Simulation summary

monoclinic silver metagermanate in Cc was studied in HSE, where its computed lowest direct bandgap equals 2.013 eV. Within HISS, SnGeSi6 in Pm is found to have a ΔH_mix relative to GeSi₃ (Pmm2) and SnSi₃ (Pmm2) of 9.883 meV atom⁻¹. monoclinic NaLiZrSe₃ in C2/m ((001)-plane biaxial strain: +1.6%) was studied in HSE, where its volume equals 22.9 Å³/atom. Within TM, tetragonal CaLaS₂ in P4/mmm is found to have a N(E) within ~0.2 eV of E_F of 0.304 states/eV per atom and an average electron speed at the Fermi level of 7.523 10⁵ m/s. NbSiSb in P4/nmm was studied in PET-MAD-S 1.6 (machine-learned potential), where its G_Hill equals 96.22 GPa, its Young's modulus (Voigt–Reuss–Hill average) equals 229.2 GPa, its elastic stiffness coefficient c11 equals 219.8 GPa, its elastic stiffness coefficient c12 equals 97.06 GPa, its elastic stiffness coefficient c13 equals 63.66 GPa and its elastic stiffness coefficient c33 equals 226.3 GPa. Within GGA-PBEsol, tetragonal AlLa₂Y in P4/mmm is found to have an elastic stiffness coefficient c44 of 33.59 GPa. rhombohedral Hg₂Zn₄S₅Se in R3m (+2% biaxial strain parallel to (0001), zero out-of-plane strain) was studied in Stillinger-Weber (force field), where its energy difference ΔE with respect to the unstrained lattice equals 10.07 meV atom⁻¹ and its average of the two in-plane principal stresses (tension taken as positive) equals 3.579 GPa. tetragonal sodium selenoantimonate in I4̄2m was studied in PET-OMAD-S (machine-learned potential), where its frequency of the lowest Γ-point optical mode (negative values denote imaginary frequencies) equals 31.45 cm-1.